WC run on NaCl-type tin selenide (001) surface, 9.0 Å thick finished: theoretical band gap = 0.26 eV [experiment: bulk SnSe (phase not stated): band gap 0.9 eV (indirect, bulk)]
HSE06 run on bismuth selenoiodide (010) surface (Pnma), 8.4 Å thick finished: theoretical band gap = 2.43 eV [experiment: bulk BiSeI (Pnma): optical gap 1.28 eV (optical absorption)]
PBE run on IrRu3 (Imm2) finished: theoretical band gap = 0.00 eV
PW91 run on Ag2NiSn (Pmn21) finished: theoretical band gap = 0.00 eV
optB88-vdW run on alpha-zinc chloride finished: theoretical band gap = 3.97 eV
PBEsol run on NbWC2 (P4/mmm) finished: theoretical band gap = 0.00 eV
r2SCAN run on α-alumina finished: theoretical band gap = 6.76 eV [experiment: band gap 8.8 eV (α (sapphire))]
PBE run on HfTaNbC3 (Imm2) finished: theoretical band gap = 0.00 eV
HSE06@PBE run on Na2Bi2S3O (Imm2) finished: theoretical band gap = 0.44 eV
rev-vdW-DF2 run on β-Sn3N4 (P63/m), (0001) surface, 3.4 Å film finished: theoretical band gap = 1.19 eV [experiment: bulk Sn3N4 (γ, spinel, Fd-3m): band gap 1.55 eV]
PBE0@PBE run on rock-salt silver chloride (001) surface, 16.6 Å thick finished: theoretical band gap = 3.25 eV [experiment: bulk AgCl (face-centred cubic, Fm-3m): band gap 3.3 eV]
PBEsol run on ScLa2FeO6 (R-3) (remark: not the ground state; doubtful) finished: theoretical band gap = 0.33 eV